With HSE06 on r2SCAN geometries, we obtain for an O atom (neighbours Ga at 1.82 Å (which has 3 O), Zn at 2.07 Å (4 O), Zn at 2.12 Å (5 O), In at 2.38 Å (6 O); 2.65 Å from the defect) at an O vacancy (charge +1; the missing O was bonded to 2 Ga and 1 Zn; nearest metals Ga at 1.8 Å, Ga at 2.0 Å, Zn at 2.5 Å, Zn at 3.1 Å and In at 3.3 Å) in InGaZnO$_4$ quenched into the amorphous state at 270 K ps⁻¹ (remark: a learned potential made the glass; this form is never the stable one in HSE06) a s-projected atomic spin population (PAW sphere) of 0.005 electrons and a p-projected spin density integrated over the atomic PAW sphere of 0.078 electrons.
Calculations on a Ga atom (neighbours O at 1.86, 1.89, 1.93, 1.98 and 2.14 Å; nearest metal Ga at 2.73 Å; 2.39 Å from the defect) at an O vacancy holding two H (charge +1; as two H on metals; the missing O was bonded to 2 Ga and 2 Zn; nearest metals Ga at 2.0 Å, Zn at 2.0 Å, Zn at 2.3 Å, Ga at 2.4 Å and Ga at 3.3 Å) in amorphous Ga-Zn-O with Ga:Zn = 5:1 with LAK on r2SCAN geometries (remark: a learned potential made the glass; this form is never the stable one in HSE06) yield a s-projected atomic spin population (PAW sphere) of -0.004 electrons, a p-projected spin density integrated over the atomic PAW sphere of -0.005 electrons and a l = 2 spin population in the atom's PAW augmentation sphere of 0.000 electrons.
Calculations on a Zn atom (neighbours O at 1.96, 1.99, 2.01 and 2.04 Å; nearest metal Zn at 2.69 Å; 4.57 Å from the defect) at an O vacancy (charge +1; the missing O was bonded to 1 Ga and 2 Zn; nearest metals Zn at 1.4 Å, Ga at 1.8 Å, Zn at 3.0 Å, Zn at 3.3 Å and Ga at 3.4 Å) in amorphous Ga-Zn oxide (Ga:Zn = 1:2) with HSE06 on r2SCAN geometries (remark: a learned potential made the glass; this form is never the stable one in HSE06) yield a s-projected atomic spin population (PAW sphere) of 0.004 electrons, a p-projected spin density integrated over the atomic PAW sphere of 0.003 electrons and a l = 2 spin population in the atom's PAW augmentation sphere of 0.000 electrons.
With HSE06 on r2SCAN geometries, we obtain for an O atom (neighbours Ga at 1.82 Å (which has 3 O), Ga at 1.89 Å (4 O), In at 2.12 Å (6 O); 3.03 Å from the defect) at an O vacancy (charge +1; the missing O was bonded to 1 In and 2 Ga; nearest metals In at 2.1 Å, Ga at 2.2 Å, Ga at 2.4 Å, Ga at 3.2 Å and In at 3.8 Å) in In-Ga-Zn oxide (amorphous, 3:2:1 metal atomic ratio) (remark: a learned potential made the glass; this form is never the stable one in HSE06) a s-projected atomic spin population (PAW sphere) of 0.008 electrons and a p-projected spin density integrated over the atomic PAW sphere of 0.050 electrons.